formula & symmetry & method & result \\
\hline
InAuPt & No. 26 & r²SCAN & V$_{zz}$(Pt) -7.94 ×10²¹ V/m²; EFG asymmetry (Pt) 0.38 \\
Sn$_3$AuCu & No. 2 & r²SCAN & V$_{zz}$(Au) -6.11 ×10²¹ V/m²; EFG asymmetry (Au) 0.23 \\